Calculated properties

MACE-MPA-0 (machine-learned potential) predicts that CuPTe3 [P4_2/mnm, No. 136] has an elastic constant C44 of 6.89 GPa, a Poisson's ratio (Hill average) of 0.125, a longitudinal speed of sound in a polycrystal of 1.908 km/s, a transverse speed of sound in a polycrystal of 1.249 km/s and an elastic Debye temperature of 131.8 K.

SevenNet-l3i5 (machine-learned potential) gives Zr2Fe3Ni [R-3m] (remark: not the ground state) an elastic constant C44 of 55.88 GPa, a Poisson's ratio (Hill average) of 0.305, a longitudinal speed of sound in a polycrystal of 5.210 km/s, a transverse speed of sound in a polycrystal of 2.757 km/s and an elastic Debye temperature of 377.4 K.